Simulation summary

α-Al<sub>2</sub>O<sub>3</sub>(0001) bearing 15.3 bridging OH per nm² (hydroxylated), reaction O-TaCl4* + H2O → O-TaCl3(OH)* + HCl (co-reactant's ligand exchange; following O-H* + TaCl5 → O-TaCl4* + HCl; the grafted Ta is bonded to one O and two OH of the surface), 1.37 nm² cell by r2SCAN+rVV10 (remark: charges from the smooth valence density) -> Bader partial charge q of the Ta reaction center in the transition state 2.76 e, Bader partial charge q of the Cl reaction center in the transition state -0.74 e, Bader partial charge q of the O reaction center in the transition state -1.28 e, Bader partial charge q of the H reaction center in the transition state 0.66 e